{"compound": "monoclinic NbTe2", "system": "-0.5% biaxial strain in the (100) plane", "method": "BLYP", "DOS near EF (about ±0.2 eV) [states/eV per atom]": 0.451}
{"compound": "orthorhombic AgMnSnSe4", "space_group": "Imma", "method": "DFT-PBEsol", "atomic volume [Å³ per atom]": 23}
{"compound": "CuPS3", "space_group": "P42/mnm", "method": "MACE-MPA-0 (machine-learned potential)", "formation energy [eV/atom]": -0.2}
{"compound": "V4Mo3Rh", "space_group": "P4/mmm", "method": "PET-OMat-S (machine-learned potential)", "elastic constant C44 [GPa]": 45.67, "Voigt-Reuss-Hill Poisson ratio ν_VRH": 0.368, "polycrystalline longitudinal sound velocity [km s⁻¹]": 5.866, "polycrystalline transverse sound velocity [km s⁻¹]": 2.677, "Debye temperature derived from elastic moduli [K]": 369.6}